monoclinic HfO2 (P21/c), 50% Zr on cation sites, with adjacent dopant planes stacked along the polar phase's c axis (relaxed lattice, Hf16Zr16O64 simulation cell) was studied in DFT-LDA, where its average low-frequency dielectric constant at constant strain equals 18.5, its lowest principal static dielectric constant at constant strain equals 15.0, its intermediate principal clamped static permittivity ε^S equals 19.1 and its largest principal static dielectric constant at fixed strain equals 21.2. A Cl atom (bonded to 2 Ti of the surface) of reacted HCl (split into Cl (on Ti) and H (on Si and Ti)) on TiSi2(001) (Strukturbericht C54, clean surface) (coverage 0.64 × 10¹⁴ cm⁻²) was studied in RPBE ΔSCF on r²SCAN+rVV10 geometries (remark: its lab check passed, but had no case like this; the thin slab distorts; the surface is metastable, as it has a lower form; includes a rearrangement of the slab; other products may be lower), where its Cl 2p3/2 core-level binding energy relative to E_F (calibrated against one experimental peak) equals 198.76 eV.